At the r²SCAN level, AgCu8In6Pd5Sn4 (space group Pm) shows an average distance from Ag to its 10 nearest neighbors of 2.860 angstrom and an average distance from Pd to its 10 nearest neighbors of 2.818 angstrom.

At the GGA-PBEsol level, intermetallic Ti3Ag3Au (space group Cmcm) shows an average distance from Ag to its 10 nearest neighbors of 2.821 angstrom.

According to GGA-PBEsol, Ag3SnSb (space group P21/m) has an average distance from Ag to its 10 nearest neighbors of 2.950 angstrom.